Simulation summary

According to r2SCAN, tetragonal Mo1 Pt3 Rh4 [I4/mmm] has a resistivity times mean free path along worst axis of 12.3 ×10⁻¹⁶ Ω m².
At the r2SCAN level, trigonal Ca1 Hf2 P3 [P-3m1] shows a quadrupole coupling size (Hf) of 202 MHz and a highest NQR line (Hf) of 43.3 MHz.
According to r²SCAN+U, 2H-BaNiO3 has an elastic constant (C11) of 172 GPa, an elastic constant (C12) of 65.7 GPa, an elastic constant (C13) of 37.0 GPa, an elastic constant (C33) of 275 GPa and an elastic constant (C44) of 6.3 GPa.
According to r2SCAN, the 121Sb Mössbauer spectrum of CoSb(PO4)2 [P-1] has a mean isomer shift against InSb of -0.29 mm/s.